DFT results

Calculations on C14H28N4O18S2V2 [P-1] with r2SCAN+rVV10 yield an energy above the ground-state hull of 130 meV per atom, a cohesion energy of 4.62 eV per atom and a ρ of 1.99 g/cm^3.
Calculations on TmAgGe [P-62m] with r2SCAN yield a Tm 5d partial density of states at the Fermi level per eV per Tm atom of 0.19, an Ag 4d partial density of states at the Fermi level per eV per Ag atom of 0.015, a Ge 4s partial density of states at the Fermi level per eV per Ge atom of 0.002 and a Ge 4p partial density of states at the Fermi level per eV per Ge atom of 0.067.
Calculations on MgNi2In [P4/mmm] with r2SCAN yield a L* of 72, an a* of 1, a CIELAB b* of 10 and a chroma in the CIE L*a*b* colour space of 10.
Calculations on Be2PH [Pm] with r2SCAN yield an elastic constant C46 of 10.2 GPa.
Calculations on MgHgZn2S4 [I-42m] with r2SCAN yield a m* of holes parallel to the (001) plane of 0.86 m_e and a hole effective mass along [001] of 1.0 m_e.
Calculations on Nd2MgSnO6 [P21/c] with r2SCAN shifted to the HSE06 gap yield a refractive index in the long-wavelength limit of 1.97, an electronic part of the relative permittivity (εel) of 3.88, a n at 589 nm of 2.00, a zero-frequency electronic birefringence Δn(0) of 0.041, a double refraction for 589 nm light of 0.044 and an Abbe value of 45.
Calculations on Li2ThI6 [P-31c] with r2SCAN+rVV10 yield a mean Bader basin volume V_Bader of Li of 4.2 Å^3, a mean Bader basin volume V_Bader of Th of 22.7 Å^3 and a mean Bader basin volume V_Bader of I of 50.2 Å^3.
With r2SCAN+rVV10, we obtain for Sr2GaSnTe5 [Cmc21] an unscreened plasma frequency of 1.77 eV, a r.m.s. Fermi speed of 3.20 ×10⁵ m/s, a ρ0 × λ of 56.0 ×10⁻¹⁶ Ω m², a minimum unscreened plasma frequency of 0.71 eV, a maximum plasma frequency of 2.12 eV and a figure of merit ρλ along the optimal transport axis of 35.9 ×10⁻¹⁶ Ω m².
With r2SCAN+rVV10, we obtain for ordered Ba0.5Ca0.5Br2 [P2/c] an n-type DOS effective mass of 0.43 m_e, an effective density of states for electrons at T = 300 K of 7e+18 cm^-3, a gap to the next-higher conduction band of 0.17 eV, an effective mass of holes of 3.9 m_e, a valence-band density-of-states effective mass of 7.8 m_e and a VB effective density of states at 300 K of 5.5e+20 cm^-3.
Calculations on CaLaAu3 [Cmcm] with r2SCAN yield an absorptive part of the interband relative permittivity at 0.5 eV of 81, an absorptive part of the interband relative permittivity at 0.75 eV of 50, an absorptive part of the interband relative permittivity at 1 eV of 35, an absorptive part of the interband relative permittivity at 1.25 eV of 26, an absorptive part of the interband relative permittivity at 1.5 eV of 13 and an absorptive part of the interband relative permittivity at 2 eV of 9.3.
With r2SCAN, we obtain for K2Th(BO3)2 [R-3m] an absolute value of eQV_zz/h at the thorium nucleus of 1376 MHz, a maximum thorium nuclear quadrupole resonance (NQR) frequency of 413 MHz, a principal EFG component Vzz at the B site of 2.67 ×10²¹ V/m², an asymmetry parameter η of the B EFG tensor of 0.00, an absolute value of eQV_zz/h at the boron nucleus of 2.62 MHz and a maximum boron nuclear quadrupole resonance (NQR) frequency of 1.31 MHz.
With r2SCAN, we obtain for CaPdF4 [I4/mcm] an average Bader charge of Ca of 1.71 e, an average Bader charge of Pd of 1.17 e and an average Bader charge of F of -0.72 e.
With r2SCAN, we obtain for Sc2InAl2 [P4/mbm] an absorptive part of the interband relative permittivity at 0.5 eV of 38, an absorptive part of the interband relative permittivity at 0.75 eV of 38, an absorptive part of the interband relative permittivity at 1 eV of 46, an absorptive part of the interband relative permittivity at 1.25 eV of 41, an absorptive part of the interband relative permittivity at 1.5 eV of 27 and an absorptive part of the interband relative permittivity at 2 eV of 20.
With r2SCAN, we obtain for Na2TbWO4(PO4) [Ibca] (remark: 4f levels left out) an energy above the ground-state hull of 25 meV per atom, a ρ of 4.82 g/cm^3 and a heat of formation with spin-orbit effects included of -2.754 eV per atom.
With r2SCAN, we obtain for Mg4AgGa5 [P4/mmm] a distance between the nearest silver and gallium atoms of 2.86 angstrom and a distance between the nearest magnesium and gallium atoms of 2.94 angstrom.
With r2SCAN, we obtain for LiAg5F8 [C2] an n-type DOS effective mass of 12 m_e, an effective density of states for electrons at T = 300 K of 1e+21 cm^-3, a CB1–CB2 separation within the CBM spin channel of 1.93 eV, an effective mass of holes of 6.1 m_e, a valence-band density-of-states effective mass of 6.9 m_e and a VB effective density of states at 300 K of 4.5e+20 cm^-3.
Calculations on AgZn2WO6 [P1] with r2SCAN yield an Ag spin moment magnitude (with SOC) of 0.42 Bohr magnetons.
Calculations on RbTlCuCl4 [P21/m] with r2SCAN+U+rVV10 yield a principal EFG component Vzz at the Rb site of -3.17 ×10²¹ V/m², an asymmetry parameter η of the Rb EFG tensor of 0.40, an absolute value of eQV_zz/h at the rubidium nucleus of 10.2 MHz, a maximum rubidium nuclear quadrupole resonance (NQR) frequency of 5.25 MHz, a principal EFG component Vzz at the Tl site of -4.90 ×10²¹ V/m² and an asymmetry parameter η of the Tl EFG tensor of 0.80.
Calculations on Rb3Mn2F7 [I4/mmm] with r2SCAN+U yield an electron occupation of the 4p subshell per rubidium atom of 6.0, an occupied Rb 4p band centre relative to the VBM of -9.64 eV, an electron occupation of the 3d subshell per manganese atom of 5.2, an occupied Mn 3d band centre relative to the VBM of -1.63 eV, an electron occupation of the 2p subshell per fluorine atom of 5.8 and an occupied F 2p band centre relative to the VBM of -3.82 eV.
Calculations on MnSc3N4 [Cmmm] with r2SCAN yield a ρλ figure of merit along the worst transport axis of 967 ×10⁻¹⁶ Ω m².
With r2SCAN, we obtain for Ti9ZnGa2 [P4/mmm] a volume per atom of 16.2 Å3/atom.
With r2SCAN, we obtain for Ag2CuP4O12 [C2/c] a magnetization M of 0.05 μB/atom.
Calculations on ZnCrO(PO4) [C2/c] with HSE06 yield a calculated Eg of 4.24 eV.
Calculations on Sc3WFe8 [R3m] with r2SCAN yield a shortest Fe–Fe bond length of 2.42 angstrom, a distance between the nearest scandium and iron atoms of 2.83 angstrom and a distance between the nearest tungsten and iron atoms of 2.84 angstrom.